Relaxed structures from a DFT study of HfCp(NMe2)3 adsorbed on bare RuO2(110)

They can include metastable forms and reference structures, such as a clean host or a free molecule. Learned potentials proposed many of the starting structures, and made any amorphous part.

A slab (C11H23HfN3O72Ru36, net moment 8.4 μB), relaxed in r2SCAN+rVV10 with the first 36 atoms held:
146
Lattice="11.253 0 0 -4.1649 10.4539 0 0 0 33" pbc="T T F"
O 0 0 5
O 8.683 1.742 5
O 6.114 3.484 5
O 3.544 5.227 5
O 0.975 6.969 5
O -1.594 8.711 5
O 2.367 0.725 6.229
Ru 4.341 0.871 6.229
Ru 9.967 0.871 6.229
O 6.316 1.017 6.229
O -0.202 2.467 6.229
Ru 1.772 2.613 6.229
Ru 7.398 2.613 6.229
O 3.747 2.759 6.229
O 8.481 4.21 6.229
Ru -0.797 4.356 6.229
Ru 4.829 4.356 6.229
O 1.177 4.501 6.229
O 5.911 5.952 6.229
Ru 2.26 6.098 6.229
Ru 7.886 6.098 6.229
O -1.392 6.244 6.229
O 3.342 7.694 6.229
Ru -0.31 7.84 6.229
Ru 5.316 7.84 6.229
O 7.29 7.986 6.229
O 0.773 9.436 6.229
Ru -2.879 9.582 6.229
Ru 2.747 9.582 6.229
O 4.721 9.728 6.229
O 0 0 7.457
O 8.683 1.742 7.457
O 6.114 3.484 7.457
O 3.544 5.227 7.457
O 0.975 6.969 7.457
O -1.594 8.711 7.457
O 4.336 0.861 8.109
O 1.759 2.612 8.11
O -0.808 4.351 8.12
O 7.885 6.087 8.121
O 5.322 7.827 8.11
O 2.739 9.574 8.108
Ru 3.06 1.73 9.334
Ru 4.02 8.71 9.333
O 1.968 0.139 9.386
O 6.703 1.587 9.364
Ru 8.683 1.736 9.388
O -0.597 1.883 9.386
O 4.132 3.331 9.358
Ru 0.466 3.49 9.356
Ru 6.108 3.482 9.385
O 8.088 3.63 9.391
O 1.564 5.073 9.368
Ru 3.538 5.218 9.407
Ru 9.17 5.225 9.379
O 5.515 5.369 9.386
O -1.004 6.816 9.368
Ru 0.969 6.96 9.403
Ru 6.614 6.952 9.359
O 2.945 7.106 9.386
O 7.678 8.557 9.369
Ru -1.602 8.703 9.404
O 0.375 8.851 9.383
O 5.11 10.299 9.359
Ru 1.458 10.448 9.351
Ru 7.082 10.445 9.407
O 4.313 0.865 10.585
O 1.785 2.612 10.569
O -0.787 4.374 10.639
O 7.902 6.115 10.645
O 5.311 7.853 10.569
O 2.752 9.554 10.583
O 8.702 1.711 11.29
O 6.075 3.489 11.287
O 3.508 5.194 11.345
O 0.942 6.912 11.317
O -1.637 8.66 11.318
O 7.072 10.406 11.348
O 6.309 1.007 12.351
Ru 1.791 2.579 12.422
Ru 7.354 2.557 12.44
Ru 5.279 7.842 12.424
Ru 4.362 0.822 12.545
O -0.173 2.43 12.509
O 5.869 5.961 12.502
O 0.744 9.395 12.462
Ru 2.694 9.582 12.541
O 2.396 0.716 12.65
Ru 9.98 0.848 12.588
O 8.468 4.189 12.6
Ru -0.776 4.312 12.605
Ru 4.805 4.356 12.591
Ru 7.836 6.095 12.606
O 3.323 7.717 12.645
Ru -0.337 7.802 12.601
O 3.767 2.714 12.68
O 1.177 4.447 12.673
Ru 2.243 6.088 12.656
O -1.427 6.193 12.734
O 7.242 7.961 12.68
Ru -2.884 9.562 12.663
O 4.673 9.732 12.678
O 0.979 6.996 13.741
O -1.571 8.725 13.747
O 8.697 1.898 13.836
O 6.241 3.551 13.826
O 3.52 5.245 13.758
O -4.136 10.434 13.765
H 7.383 0.262 14.736
C 5.166 0.644 14.69
N -0.866 4.05 14.747
C 2.232 10.259 14.683
H 5.231 1.73 14.756
Hf 8.119 3.651 14.78
N 7.59 5.908 14.789
H 5.803 7.072 14.818
H -0.59 1.924 14.911
H 0.9 2.885 14.954
H 5.526 5.326 14.966
H -0.503 6.113 15.083
H -1.916 7.076 15.116
C 6.203 6.126 15.236
C -0.165 2.857 15.255
C 1.903 9.077 15.395
C 0.028 10.351 15.405
H 0.823 5.066 15.511
C -0.269 5.156 15.515
C 8.353 6.934 15.527
H 7.841 7.9 15.459
H 3.18 0.224 15.595
H 2.582 8.254 15.576
C 0.563 9.119 15.789
H 6.184 6.264 16.322
H 0.021 8.316 16.268
H 8.852 1.07 16.353
H -0.177 2.872 16.35
H -0.614 5.118 16.557
H 8.428 6.66 16.588
N 7.915 2.926 16.669
C 8.327 1.616 17.139
H 6.942 4.656 17.38
H 7.461 1.015 17.45
C 7.243 3.663 17.723
H 9.001 1.7 18.003
H 6.338 3.141 18.064
H 7.896 3.799 18.596

A slab (C11H23HfN3O72Ru36, net moment 4.1 μB), relaxed in rev-vdW-DF2 with the first 36 atoms held:
146
Lattice="11.316 0 0 -4.1882 10.5124 0 0 0 33.1848" pbc="T T F"
O 0 0 5.028
O 8.732 1.752 5.028
O 6.148 3.503 5.028
O 3.564 5.256 5.028
O 0.981 7.008 5.028
O -1.603 8.76 5.028
O 2.38 0.729 6.264
Ru 4.365 0.876 6.264
Ru 10.023 0.876 6.264
O 6.351 1.023 6.264
O -0.203 2.481 6.264
Ru 1.782 2.628 6.264
Ru 7.439 2.628 6.264
O 3.768 2.775 6.264
O 8.528 4.234 6.264
Ru -0.802 4.38 6.264
Ru 4.856 4.38 6.264
O 1.184 4.526 6.264
O 5.944 5.985 6.264
Ru 2.273 6.132 6.264
Ru 7.93 6.132 6.264
O -1.4 6.279 6.264
O 3.361 7.737 6.264
Ru -0.312 7.884 6.264
Ru 5.346 7.884 6.264
O 7.331 8.031 6.264
O 0.777 9.489 6.264
Ru -2.895 9.636 6.264
Ru 2.762 9.636 6.264
O 4.747 9.783 6.264
O 0 0 7.499
O 8.732 1.752 7.499
O 6.148 3.503 7.499
O 3.564 5.256 7.499
O 0.981 7.008 7.499
O -1.603 8.76 7.499
O 4.358 0.863 8.165
O 1.767 2.623 8.171
O -0.811 4.375 8.181
O 7.928 6.122 8.182
O 5.348 7.867 8.172
O 2.753 9.624 8.165
O 1.972 0.133 9.438
O 6.745 1.601 9.403
Ru 3.077 1.741 9.387
Ru 8.73 1.745 9.425
O -0.609 1.886 9.436
O 4.16 3.354 9.401
Ru 0.469 3.508 9.409
Ru 6.143 3.499 9.424
O 8.128 3.643 9.437
O 1.578 5.107 9.413
Ru 3.558 5.246 9.445
Ru 9.221 5.254 9.426
O 5.542 5.388 9.437
O -1.006 6.861 9.418
Ru 0.975 6.998 9.44
Ru 6.649 6.991 9.411
O 2.957 7.138 9.437
O 7.724 8.612 9.415
Ru -1.612 8.752 9.441
Ru 4.043 8.759 9.386
O 0.37 8.89 9.438
O 5.14 10.362 9.401
Ru 1.465 10.505 9.393
Ru 7.12 10.503 9.446
O 4.343 0.862 10.62
O 1.792 2.623 10.614
O 5.337 7.894 10.615
O 2.758 9.611 10.618
O -0.797 4.39 10.673
O 7.939 6.141 10.677
O 8.742 1.696 11.34
O 6.09 3.49 11.339
O 3.518 5.216 11.388
O 0.951 6.939 11.361
O -1.66 8.708 11.362
O 7.105 10.456 11.392
O 6.332 0.993 12.445
Ru 1.782 2.58 12.5
Ru 7.388 2.555 12.495
Ru 5.302 7.865 12.503
O 0.733 9.427 12.529
Ru 4.375 0.796 12.601
Ru 10.009 0.835 12.635
O -0.191 2.436 12.562
O 8.508 4.2 12.615
Ru 4.819 4.351 12.632
O 5.897 5.976 12.553
Ru -0.361 7.814 12.628
Ru 2.683 9.614 12.597
O 2.399 0.718 12.677
O 3.769 2.691 12.707
Ru -0.795 4.315 12.664
O 1.17 4.449 12.699
Ru 2.25 6.1 12.678
Ru 7.864 6.108 12.665
O 3.344 7.751 12.676
O 7.263 7.987 12.705
Ru -2.919 9.603 12.681
O 4.668 9.755 12.709
O -1.46 6.196 12.768
O 0.983 7.019 13.738
O -1.595 8.769 13.744
O 3.554 5.253 13.77
O 7.127 10.503 13.769
O 8.745 1.893 13.883
O 6.264 3.565 13.857
C 2.224 10.289 14.747
H 7.405 0.233 14.821
C 5.181 0.626 14.755
H 5.254 1.718 14.842
Hf 8.168 3.68 14.811
N -0.874 4.072 14.823
N 7.625 5.939 14.864
H 5.819 7.095 14.873
H -0.61 1.939 14.992
H 0.901 2.894 15.007
H 5.559 5.335 15.037
H -0.512 6.15 15.126
H -1.938 7.124 15.151
C -0.17 2.878 15.328
C 6.233 6.15 15.306
C 1.882 9.096 15.444
H 0.836 5.104 15.55
H 7.869 7.953 15.502
C 0.005 10.386 15.453
C -0.265 5.191 15.569
C 8.39 6.983 15.579
H 2.564 8.267 15.635
H 3.176 0.212 15.653
C 0.533 9.141 15.829
H -0.019 8.335 16.309
H 8.838 1.061 16.378
H -0.162 2.896 16.432
H 6.206 6.297 16.4
H -0.595 5.168 16.625
N 7.944 2.947 16.712
H 8.483 6.726 16.651
C 8.341 1.626 17.178
H 7.464 1.04 17.52
H 7.038 4.714 17.455
C 7.316 3.703 17.785
H 9.042 1.701 18.033
H 6.395 3.204 18.146
H 7.995 3.81 18.654

A slab (C11H23HfN3O72Ru36, net moment 5.6 μB), relaxed in vdW-DF2 with the first 36 atoms held:
146
Lattice="11.6063 0 0 -4.2956 10.7821 0 0 0 34.0362" pbc="T T F"
O 0 0 5.157
O 8.956 1.797 5.157
O 6.306 3.593 5.157
O 3.655 5.391 5.157
O 1.006 7.188 5.157
O -1.644 8.985 5.157
O 2.441 0.748 6.425
Ru 4.477 0.898 6.425
Ru 10.28 0.898 6.425
O 6.514 1.049 6.425
O -0.208 2.545 6.425
Ru 1.828 2.695 6.425
Ru 7.63 2.695 6.425
O 3.865 2.846 6.425
O 8.747 4.342 6.425
Ru -0.822 4.493 6.425
Ru 4.981 4.493 6.425
O 1.214 4.642 6.425
O 6.097 6.139 6.425
Ru 2.331 6.29 6.425
Ru 8.134 6.29 6.425
O -1.436 6.44 6.425
O 3.447 7.936 6.425
Ru -0.32 8.086 6.425
Ru 5.483 8.086 6.425
O 7.519 8.237 6.425
O 0.797 9.732 6.425
Ru -2.969 9.883 6.425
Ru 2.833 9.883 6.425
O 4.869 10.034 6.425
O 0 0 7.691
O 8.956 1.797 7.691
O 6.306 3.593 7.691
O 3.655 5.391 7.691
O 1.006 7.188 7.691
O -1.644 8.985 7.691
O 4.474 0.89 8.374
O 1.817 2.693 8.379
O -0.829 4.49 8.392
O 8.133 6.282 8.393
O 5.487 8.074 8.38
O 2.827 9.876 8.374
Ru 3.16 1.788 9.629
O 4.267 3.442 9.648
Ru 4.148 8.988 9.629
O 5.274 10.628 9.649
Ru 1.506 10.778 9.638
O 2.03 0.142 9.676
O 6.92 1.644 9.652
Ru 8.959 1.793 9.67
O -0.619 1.941 9.675
Ru 0.483 3.602 9.651
Ru 6.302 3.594 9.668
O 8.342 3.743 9.679
O 1.617 5.239 9.66
Ru -2.147 5.391 9.676
Ru 3.651 5.385 9.69
O 5.689 5.533 9.676
O -1.032 7.036 9.666
Ru 1.003 7.18 9.685
Ru 6.823 7.172 9.653
O 3.038 7.329 9.675
O 7.924 8.832 9.662
Ru -1.651 8.979 9.686
O 0.384 9.125 9.676
Ru 7.307 10.776 9.69
O 4.461 0.894 10.898
O 1.841 2.694 10.892
O 5.478 8.1 10.893
O 2.836 9.865 10.896
O -0.815 4.505 10.954
O 8.145 6.301 10.959
O 8.975 1.758 11.634
O 6.26 3.594 11.632
O 3.625 5.366 11.68
O 0.986 7.135 11.651
O -1.688 8.947 11.652
O 7.297 10.743 11.683
O 6.508 1.035 12.783
Ru 7.583 2.632 12.813
Ru 1.846 2.664 12.813
Ru 5.449 8.091 12.816
Ru 4.498 0.844 12.924
O -0.181 2.514 12.908
O 6.06 6.15 12.902
O 0.77 9.693 12.86
Ru 2.775 9.88 12.924
O 2.473 0.756 13.015
Ru 10.289 0.877 12.972
O 3.883 2.79 13.034
O 8.737 4.323 12.992
Ru -0.797 4.446 12.999
Ru 4.957 4.489 12.97
O 1.214 4.577 13.031
Ru 2.325 6.274 13.026
Ru 8.079 6.288 12.997
Ru -0.35 8.041 12.954
O 3.445 7.968 13.017
O 7.458 8.209 13.038
Ru -2.983 9.872 13.027
O 4.811 10.033 13.036
O -1.477 6.382 13.09
O 3.646 5.4 14.143
O 1.019 7.198 14.104
O -1.638 9.002 14.104
O -4.284 10.776 14.144
O 6.459 3.643 14.235
O 8.946 1.971 14.277
H 7.559 0.203 15.248
C 5.341 0.629 15.206
Hf 8.387 3.772 15.231
N -0.905 4.191 15.236
C 2.272 10.55 15.194
H 5.407 1.712 15.256
N 7.849 6.075 15.283
H -0.625 2.053 15.421
H 6.017 7.208 15.358
H 0.871 3.003 15.468
H 5.783 5.455 15.479
H -0.544 6.278 15.541
H -2.01 7.288 15.559
C -0.191 2.982 15.764
C 6.439 6.269 15.758
H 8.093 8.098 15.93
C 1.918 9.353 15.889
C 0.047 10.665 15.9
H 0.8 5.247 15.974
C -0.292 5.332 15.987
C 8.624 7.143 15.996
H 3.336 0.224 16.095
H 2.585 8.522 16.072
C 0.566 9.409 16.274
H 0.011 8.613 16.747
H 8.888 1.146 16.822
H 6.432 6.373 16.849
H -0.217 3 16.86
H -0.627 5.313 17.033
H 8.733 6.886 17.059
N 8.168 3.11 17.191
C 8.482 1.738 17.643
H 7.585 1.231 18.023
H 7.488 4.948 18.016
C 7.679 3.919 18.322
H 9.226 1.756 18.453
H 6.745 3.509 18.731
H 8.416 3.943 19.137
